Calculated properties

Crystal; Symmetry; Case; Method; Substitution energy [eV]
Cu1 Mg2 Ni1; Fm-3m; Fe-for-Cu substitution (Fe_Cu), 1/8 substitution; MACE-MPA-0 (machine-learned potential); 1.11